First-principles data

Q: What does HSE give for the (11-20) facet of strontium nickel fluoride SrNi2F6 in P-31m (slab thickness = 5.2 Å)?
A: The net magnetic moment is 0.44 μB per atom.

Q: What does HSE06+D3(BJ) give for a sheet of MnCoO4 in C2/m (1 layer)?
A: The net magnetic moment is 0.67 μB per atom.

Q: What does r²SCAN give for the (110) facet of FePt2Au intermetallic in P4/mmm (slab thickness = 3.9 Å)?
A: The net magnetic moment is 1.08 μB per atom.

Task: estimate the GGA-PBEsol result for PbRuTeO6 in P312.
Answer: net magnetic moment 0.22 μB per atom

Q: What does AM05 give for a (0001) surface slab of Mn2Bi3 intermetallic (approximately 9 Å thick, with Cr on the outermost Mn sites)?
A: The net magnetic moment is 1.34 μB per atom.

Task: estimate the HSE result for the (110) surface of Co3Ga2 in P4/mmm (4.0 Å film) (remark: doubtful: the cells may be in different spin or electronic states, so their differences needn't come from the stated change).
Answer: net magnetic moment 1.04 μB per atom

Task: estimate the r²SCAN result for Co3Pd2Ni3 intermetallic in R3m.
Answer: net magnetic moment 1.09 μB per atom

Task: estimate the PBEsol+SOC result for the manganese cobalt germanide MnCoGe in P63/mmc.
Answer: net magnetic moment 0.95 μB per atom
Experimentally, it has a saturation moment per atom of 0.92 μB (Ni2In type).

Task: estimate the vdW-DF result for the (311) facet of L12 MnNi3 in Pm-3m (slab thickness = 4.2 Å).
Answer: net magnetic moment 1.35 μB per atom

Q: What does r²SCAN give for the (110) facet of Ta2VFe intermetallic in P4/mmm (slab thickness = 8.7 Å)?
A: The net magnetic moment is 0.48 μB per atom.

Task: estimate the HSE result for Ni5In intermetallic in Cmmm.
Answer: net magnetic moment 0.53 μB per atom

Task: estimate the GGA-PBEsol result for SrCa3FePtO8 in Amm2.
Answer: net magnetic moment 0.28 μB per atom

Task: estimate the r2SCAN+rVV10 result for the (100) facet of sodium strontium cobalt oxide Na2SrCoO4 in I-4 (slab thickness = 14.2 Å).
Answer: net magnetic moment 0.38 μB per atom

Q: What does PBEsol+U+SOC give for NaSmSe2 in R-3m?
A: The net magnetic moment is 1.24 μB per atom.

Q: What does r²SCAN give for the (001) facet of CrAl2 intermetallic in I41/amd (slab thickness = 17.3 Å)?
A: The net magnetic moment is 1.02 μB per atom.

Task: estimate the r²SCAN result for Ru2Rh2Co5Pt in C2/m.
Answer: net magnetic moment 1.25 μB per atom

Q: What does r²SCAN give for the (110) facet of HfIrCoIn intermetallic in F-43m (slab thickness = 4.5 Å)?
A: The net magnetic moment is 0.16 μB per atom.

Q: What does r²SCAN give for a (110) film of VFe2Pt3 (about 8 Å thick ({110} on the underlying tetragonal axes), with Co for the outermost Fe) (remark: doubtful)?
A: The net magnetic moment is 1.04 μB per atom.

Q: What does GGA-PBEsol give for TiCoAl intermetallic in P-62m?
A: The net magnetic moment is 0.02 μB per atom.

Task: estimate the r2SCAN+rVV10 result for Ta4NbFe intermetallic in C2/m.
Answer: net magnetic moment 0.09 μB per atom

Q: What does HSE03 give for the iron arsenide Fe3As in P63/mmc?
A: The net magnetic moment is 2.08 μB per atom.

Q: What does HSE12 give for fergusonite TbTaO4?
A: The net magnetic moment is 1.00 μB per atom.

Q: What does v2-sregTM give for the (10-10) surface of CoAl5 in P-3m1 (9.7 Å film)?
A: The net magnetic moment is 0.15 μB per atom.

Task: estimate the r²SCAN result for the (0001) facet of iron copper oxide FeCuO3 in R-3 (slab thickness = 13.6 Å) (remark: not the ground state).
Answer: net magnetic moment 0.60 μB per atom

Q: What does GGA-PBEsol give for the (100) facet of Fe4ZnGa intermetallic in C2/m (slab thickness = 14.0 Å)?
A: The net magnetic moment is 1.54 μB per atom.

Q: What does r2SCAN+rVV10 give for the (10-10) facet of FeCo3Pd2 intermetallic in P-3m1 (slab thickness = 4.5 Å)?
A: The net magnetic moment is 1.59 μB per atom.

Q: What does r2SCAN+rVV10 give for the (010) facet of V2FePt3 intermetallic in Cmmm (slab thickness = 5.7 Å) (remark: not the ground state)?
A: The net magnetic moment is 1.12 μB per atom.

Q: What does HSE03 give for the (10-10) facet of FePt5 intermetallic in P-62m (slab thickness = 4.1 Å)?
A: The net magnetic moment is 1.15 μB per atom.

Q: What does HISS give for the (110) facet of MgCo5Ga4 intermetallic in P4/mmm (slab thickness = 8.1 Å)?
A: The net magnetic moment is 0.82 μB per atom.

Q: What does HSE give for the (001) facet of MnGa12 intermetallic in Im-3 (slab thickness = 7.5 Å)?
A: The net magnetic moment is 0.24 μB per atom.

Q: What does rVV10 give for MnCoPdAu6 intermetallic in Cm?
A: The net magnetic moment is 0.67 μB per atom.

Q: What does GGA-PBEsol give for the (010) facet of vanadium iridium telluride V2IrTe6 in C2/m (slab thickness = 4.0 Å)?
A: The net magnetic moment is 0.24 μB per atom.